First-principles data

| compound | system | method | remark | interfacial Al–Pt contact density (Al in the film, Pt in the electrode) [per nm²] | min. contact length (film Al to electrode Pt) [Å] | mean interfacial bond length between film Al and electrode Pt [Å] | interfacial Sc–Pt contact density (Sc in the film, Pt in the electrode) [per nm²] | min. contact length (film Sc to electrode Pt) [Å] | mean interfacial bond length between film Sc and electrode Pt [Å] |
|---|---|---|---|---|---|---|---|---|---|
| wurtzite Al0.67Sc0.33N(0001) thin-film capacitor with its top and bottom Pt(111) electrodes shorted together | 8 cation planes thick, ordered alloy with zigzag chains of the rarer cation, fcc Pt strained to fit the film, single domain, with 1/3 F added for each outermost cation at its top interface, polarized away from the top interface, at the interface that the polarization points toward | r2SCAN+rVV10 | not checked against measurements; an interface reacted | 10.9 | 2.53 | 2.71 | 14.5 | 2.69 | 3.14 |